Computed values

compound & case & method & remark & result \\
\hline
amorphous multicomponent oxide with In, Ga and Zn cations in a mole ratio of 2:1:1 & O atom (bonded to 2 In and 1 Ga; 2.11 Å from the defect) at interstitial H (charge -1; as a hydroxyl; nearest metals Zn at 2.4 Å, Ga at 2.9 Å, In at 2.9 Å, In at 2.9 Å and In at 3.0 Å) & LAK on r²SCAN geometries & such values missed their lab check; a learned potential made the glass; it may ionize in a larger cell; metals trap two of the electrons, and in HSE06 such forms are almost never as stable as charge +1 & oxygen-17 quadrupolar coupling C_Q 4.03 MHz \\
amorphous multicomponent oxide with In, Ga and Zn cations in a mole ratio of 3:1:1 & O atom (bonded to 3 In and 1 Zn; 3.29 Å from the defect) at an O vacancy holding one H (charge +1; as H on metal; the missing O was bonded to 3 In and 1 Ga; nearest metals Ga at 1.7 Å, In at 2.3 Å, In at 2.6 Å, In at 2.7 Å and In at 3.3 Å) & HSE06 on r²SCAN geometries & such values missed their lab check; a learned potential made the glass; the sign means little, as η is near 1 & oxygen-17 quadrupolar coupling C_Q 2.88 MHz \\
amorphous In-Ga-Zn oxide (In:Ga:Zn = 4:1:1) & O atom (of a hydroxyl; neighbours In at 2.19 Å (which has 6 O), In at 2.20 Å (6 O); H at 0.983 Å; 0.98 Å from the defect) at interstitial H (charge +1; as a hydroxyl; nearest metals In at 2.4 Å, In at 2.8 Å, In at 2.8 Å, In at 2.9 Å and Ga at 3.0 Å) & LAK on r²SCAN geometries & such values missed their lab check; a learned potential made the glass; the sign means little, as η is near 1 & oxygen-17 quadrupolar coupling C_Q -4.79 MHz; η$_Q$ 0.91 \\
amorphous Ga-Zn oxide (Ga:Zn = 5:1) & O atom (bonded to 3 Ga and 1 Zn; 2.14 Å from the defect) at an O vacancy holding one H (charge -1; as H on metal; the missing O was bonded to 3 Ga; nearest metals Ga at 1.5 Å, Ga at 1.7 Å, Ga at 1.9 Å, Ga at 3.3 Å and Ga at 3.5 Å) & HSE06 on r²SCAN geometries & such values missed their lab check; a learned potential made the glass; metals trap two of the electrons, and in HSE06 such forms are almost never as stable as charge +1 & oxygen-17 quadrupolar coupling C_Q -2.37 MHz \\
amorphous multicomponent oxide with In, Ga and Zn cations in a mole ratio of 4:2:3 & O atom (bonded to 2 In and 1 Ga at 1.83 to 2.14 Å), defect-free, quenched sample 2 & r2SCAN & such values missed their lab check; a learned potential made the glass & oxygen-17 quadrupolar coupling C_Q 6.28 MHz; η$_Q$ 0.25 \\
amorphous multicomponent oxide with In, Ga and Zn cations in a mole ratio of 2:2:1 & O atom (bonded to 2 Ga and 1 Zn at 1.84 to 1.92 Å), defect-free, quenched sample 1 & r2SCAN & such values missed their lab check; a learned potential made the glass & oxygen-17 quadrupolar coupling C_Q 5.01 MHz; η$_Q$ 0.85 \\
amorphous InZnO_x (In/Zn = 2/1) & O atom (bonded to 2 In and 1 Zn at 1.92 to 2.07 Å), defect-free, quenched sample 1 & r2SCAN & such values missed their lab check; a learned potential made the glass & oxygen-17 quadrupolar coupling C_Q 5.40 MHz; η$_Q$ 0.55 \\
amorphous InZnO_x (In/Zn = 1/5) & O atom (bonded to 4 Zn at 1.90 to 2.01 Å), defect-free, quenched sample 1 & HSE06 on r²SCAN geometries & such values missed their lab check; a learned potential made the glass & oxygen-17 quadrupolar coupling C_Q -1.19 MHz \\
amorphous GaZnO_x (Ga/Zn = 1/2) & O atom (bonded to 4 Zn; 3.24 Å from the defect) at an O vacancy (charge 0; the missing O was bonded to 1 Ga and 3 Zn; nearest metals Zn at 1.5 Å, Ga at 1.7 Å, Zn at 2.0 Å, Zn at 3.1 Å and Zn at 3.2 Å) & r2SCAN & such values missed their lab check; a learned potential made the glass & oxygen-17 quadrupolar coupling C_Q 1.89 MHz; η$_Q$ 0.67 \\
amorphous Ga$_2$O$_3$ (a-Ga$_2$O$_3$) & O atom (bonded to 3 Ga; 2.81 Å from the defect) (the lower in coupling of 2 such) at interstitial H (charge -1; as H on metal; nearest metals Ga at 1.6 Å, Ga at 2.2 Å, Ga at 2.5 Å, Ga at 2.6 Å and Ga at 3.2 Å) & LAK on r²SCAN geometries & such values missed their lab check; a learned potential made the glass; usually not the lowest form at this charge; includes a lasting rearrangement of the glass & oxygen-17 quadrupolar coupling C_Q 5.26 MHz \\
amorphous InGaZnO$_4$ (a-InGaZnO$_4$) & O atom (bonded to 1 In, 1 Ga and 2 Zn at 1.97 to 2.16 Å), defect-free, quenched sample 2 & r²SCAN with semicore states & such values missed their lab check; a learned potential made the glass & oxygen-17 quadrupolar coupling C_Q 2.57 MHz \\
amorphous InZnO_x (In/Zn = 1/1) & O atom (bonded to 2 In and 1 Zn; 3.44 Å from the defect) at interstitial H (charge +1; as a hydroxyl; nearest metals In at 2.6 Å, In at 2.6 Å, In at 2.7 Å, In at 2.8 Å and In at 2.8 Å) & r2SCAN & such values missed their lab check; a learned potential made the glass; includes a lasting rearrangement of the glass & oxygen-17 quadrupolar coupling C_Q 5.25 MHz; η$_Q$ 0.36 \\
amorphous multicomponent oxide with In, Ga and Zn cations in a mole ratio of 1:1:2 & O atom (bonded to 1 Ga and 2 Zn; 2.82 Å from the defect) at an O vacancy holding two H (charge 0; as two H on metals; the missing O was bonded to 2 In and 2 Zn; nearest metals Zn at 2.1 Å, Zn at 2.2 Å, In at 2.2 Å, In at 2.5 Å and Zn at 3.5 Å) & LAK on r²SCAN geometries & such values missed their lab check; a learned potential made the glass & oxygen-17 quadrupolar coupling C_Q 4.01 MHz \\
amorphous In-Ga-Zn oxide (In:Ga:Zn = 1:3:2) & O atom (bonded to 1 Ga and 2 Zn; 3.33 Å from the defect) at an O vacancy holding one H (charge -1; as H on metal; the missing O was bonded to 1 In, 1 Ga and 1 Zn; nearest metals Zn at 1.5 Å, Ga at 1.6 Å, In at 2.4 Å, Ga at 3.1 Å and Zn at 3.3 Å) & LAK on r²SCAN geometries & such values missed their lab check; a learned potential made the glass; the structure isn't a minimum in HSE06; metals trap two of the electrons, and in HSE06 such forms are almost never as stable as charge +1 & oxygen-17 quadrupolar coupling C_Q 5.13 MHz \\
amorphous InZnO_x (In/Zn = 1/3) & O atom (bonded to 4 Zn; to 1 In and 3 Zn without the defect; 3.52 Å from the defect) at an O vacancy (charge +2; the missing O was bonded to 2 In and 2 Zn; nearest metals In at 2.1 Å, Zn at 2.6 Å, Zn at 2.6 Å, In at 2.7 Å and Zn at 3.2 Å) & HSE06 on r²SCAN geometries & such values missed their lab check; a learned potential made the glass; includes a lasting rearrangement of the glass & oxygen-17 quadrupolar coupling C_Q -2.55 MHz \\
amorphous In-Ga oxide (In:Ga = 3:1) & O atom (bonded to 2 In and 1 Ga at 1.83 to 2.19 Å), defect-free, quenched sample 1 & HSE06 on r²SCAN geometries & such values missed their lab check; a learned potential made the glass & oxygen-17 quadrupolar coupling C_Q 5.07 MHz \\
amorphous multicomponent oxide with In, Ga and Zn cations in a mole ratio of 2:1:2 & O atom (bonded to 1 In, 1 Ga and 1 Zn at 1.82 to 2.09 Å), defect-free, quenched sample 4 & LAK on r²SCAN geometries & such values missed their lab check; a learned potential made the glass & oxygen-17 quadrupolar coupling C_Q 4.34 MHz \\
amorphous multicomponent oxide with In, Ga and Zn cations in a mole ratio of 3:1:2 & O atom (bonded to 2 In and 2 Zn; 2.72 Å from the defect) at an O vacancy holding one H (charge -1; as H on metal; the missing O was bonded to 4 In; nearest metals In at 1.9 Å, In at 2.0 Å, In at 2.3 Å, In at 2.3 Å and Ga at 3.5 Å) & LAK on r²SCAN geometries & such values missed their lab check; a learned potential made the glass; metals trap two of the electrons, and in HSE06 such forms are almost never as stable as charge +1 & oxygen-17 quadrupolar coupling C_Q -2.82 MHz \\
amorphous multicomponent oxide with In, Ga and Zn cations in a mole ratio of 1:3:6 & O atom (bonded to 2 Ga and 1 Zn; 2.87 Å from the defect) at an O vacancy holding one H (charge +1; as H on metal; the missing O was bonded to 1 In, 2 Ga and 1 Zn; nearest metals Ga at 1.8 Å, Zn at 1.9 Å, In at 2.6 Å, Ga at 2.9 Å and Ga at 3.3 Å) & r2SCAN & such values missed their lab check; a learned potential made the glass; includes a lasting rearrangement of the glass & oxygen-17 quadrupolar coupling C_Q 5.14 MHz; η$_Q$ 0.34 \\
amorphous multicomponent oxide with In, Ga and Zn cations in a mole ratio of 1:2:1 & O atom (bonded to 1 In, 1 Ga and 1 Zn; 2.69 Å from the defect) at an O vacancy holding one H (charge +1; as H on metal; the missing O was bonded to 1 In, 2 Ga and 1 Zn; nearest metals Zn at 1.9 Å, In at 2.0 Å, Ga at 2.4 Å, Ga at 2.9 Å and Ga at 3.2 Å) & r2SCAN & such values missed their lab check; a learned potential made the glass; includes a lasting rearrangement of the glass & oxygen-17 quadrupolar coupling C_Q 4.79 MHz; η$_Q$ 0.58 \\
amorphous multicomponent oxide with In, Ga and Zn cations in a mole ratio of 1:1:4 & O atom (bonded to 1 Ga and 3 Zn at 1.87 to 2.04 Å), defect-free, quenched sample 3 & r2SCAN & such values missed their lab check; a learned potential made the glass & oxygen-17 quadrupolar coupling C_Q 2.44 MHz; η$_Q$ 0.68 \\
amorphous In-Zn oxide (In:Zn = 5:1) & O atom (bonded to 2 In and 2 Zn; to 3 In and 1 Zn without the defect; 3.31 Å from the defect) at an O vacancy holding one H (charge +1; as H on metal; the missing O was bonded to 4 In and 1 Zn; nearest metals Zn at 1.9 Å, In at 2.4 Å, In at 2.6 Å, In at 2.8 Å and In at 2.8 Å) & HSE06 on r²SCAN geometries & such values missed their lab check; a learned potential made the glass & oxygen-17 quadrupolar coupling C_Q -2.06 MHz \\
amorphous In-Ga oxide (In:Ga = 1:5) & O atom (bonded to 3 Ga; 2.58 Å from the defect) at an O vacancy holding one H (charge -1; as H on metal; the missing O was bonded to 3 Ga; nearest metals Ga at 1.8 Å, Ga at 1.9 Å, Ga at 2.2 Å, Ga at 3.3 Å and Ga at 3.9 Å) & r2SCAN & such values missed their lab check; a learned potential made the glass; metals trap two of the electrons, and in HSE06 such forms are almost never as stable as charge +1 & oxygen-17 quadrupolar coupling C_Q 6.29 MHz; η$_Q$ 0.34 \\
amorphous multicomponent oxide with In, Ga and Zn cations in a mole ratio of 2:1:3 & O atom (bonded to 3 In and 1 Ga; to 2 In and 1 Ga without the defect; 3.64 Å from the defect) at an O vacancy holding one H (charge -1; as H on metal; the missing O was bonded to 1 In, 2 Ga and 1 Zn; nearest metals Ga at 1.3 Å, In at 1.7 Å, Zn at 2.7 Å, Ga at 3.1 Å and Zn at 3.3 Å) & r2SCAN & such values missed their lab check; a learned potential made the glass; metals trap two of the electrons, and in HSE06 such forms are almost never as stable as charge +1 & oxygen-17 quadrupolar coupling C_Q -2.52 MHz; η$_Q$ 0.79 \\
amorphous In-Ga-Zn oxide (In:Ga:Zn = 1:4:1) & O atom (neighbours Ga at 1.84 Å (which has 4 O), Ga at 1.90 Å (5 O), Ga at 1.91 Å (3 O); 2.96 Å from the defect) at an O vacancy (charge 0; the missing O was bonded to 1 In and 2 Ga; nearest metals Ga at 1.3 Å, Ga at 1.7 Å, In at 2.5 Å, Ga at 3.1 Å and Ga at 3.4 Å) & r2SCAN & such values missed their lab check; a learned potential made the glass; the sign means little, as η is near 1 & oxygen-17 quadrupolar coupling C_Q 5.35 MHz; η$_Q$ 0.88 \\
amorphous multicomponent oxide with In, Ga and Zn cations in a mole ratio of 10:1:1 & O atom (bonded to 4 In at 2.16 to 2.41 Å), defect-free, quenched sample 2 & r2SCAN & such values missed their lab check; a learned potential made the glass & oxygen-17 quadrupolar coupling C_Q -1.44 MHz; η$_Q$ 0.84 \\
amorphous multicomponent oxide with In, Ga and Zn cations in a mole ratio of 5:1:6 & O atom (bonded to 2 In, 1 Ga and 1 Zn; 3.01 Å from the defect) at interstitial H (charge -1; as a hydroxyl; nearest metals In at 2.6 Å, In at 2.7 Å, In at 2.7 Å, Zn at 2.8 Å and Ga at 2.9 Å) & LAK on r²SCAN geometries & such values missed their lab check; a learned potential made the glass; metals trap two of the electrons, and in HSE06 such forms are almost never as stable as charge +1; includes a lasting rearrangement of the glass & oxygen-17 quadrupolar coupling C_Q 2.85 MHz \\
amorphous In$_2$O$_3$ (a-In$_2$O$_3$) & O atom (bonded to 4 In; 3.33 Å from the defect) at interstitial H (charge -1; as H on metal; nearest metals In at 1.7 Å, In at 2.0 Å, In at 3.0 Å, In at 3.1 Å and In at 3.1 Å) & r2SCAN & such values missed their lab check; a learned potential made the glass; usually not the lowest form at this charge; includes a lasting rearrangement of the glass & oxygen-17 quadrupolar coupling C_Q -3.57 MHz; η$_Q$ 0.63 \\
amorphous multicomponent oxide with In, Ga and Zn cations in a mole ratio of 3:2:1 & O atom (bonded to 2 In and 1 Ga; 3.05 Å from the defect) at an O vacancy (charge 0; the missing O was bonded to 3 In and 1 Ga; nearest metals Ga at 1.4 Å, In at 1.8 Å, In at 2.3 Å, In at 2.9 Å and Ga at 3.7 Å) & LAK on r²SCAN geometries & such values missed their lab check; a learned potential made the glass; the structure isn't a minimum in HSE06 & oxygen-17 quadrupolar coupling C_Q 4.04 MHz \\
amorphous InGaO_x (In/Ga = 1/1) & O atom (bonded to 2 In and 2 Ga at 1.87 to 2.48 Å), defect-free, quenched sample 1 & LAK on r²SCAN geometries & such values missed their lab check; a learned potential made the glass & oxygen-17 quadrupolar coupling C_Q -3.13 MHz \\
amorphous InZnO_x (In/Zn = 1/2) & O atom (bonded to 1 In and 3 Zn; 2.91 Å from the defect) at an O vacancy holding one H (charge +1; as H on metal; the missing O was bonded to 4 In; nearest metals In at 1.9 Å, In at 2.2 Å, In at 2.5 Å, Zn at 2.9 Å and In at 2.9 Å) & LAK on r²SCAN geometries & such values missed their lab check; a learned potential made the glass & oxygen-17 quadrupolar coupling C_Q -2.12 MHz \\
amorphous multicomponent oxide with In, Ga and Zn cations in a mole ratio of 2:3:1 & O atom (neighbours Ga at 1.86 Å (which has 4 O), Ga at 2.04 Å (4 O), Zn at 2.13 Å (4 O), In at 2.20 Å (6 O); 2.71 Å from the defect) at an O vacancy holding two H (charge 0; as two H on metals; the missing O was bonded to 1 In and 2 Ga; nearest metals Ga at 1.8 Å, In at 2.1 Å, Ga at 2.5 Å, Zn at 3.3 Å and Ga at 3.4 Å) & LAK on r²SCAN geometries & such values missed their lab check; a learned potential made the glass & oxygen-17 quadrupolar coupling C_Q -2.76 MHz; η$_Q$ 0.43 \\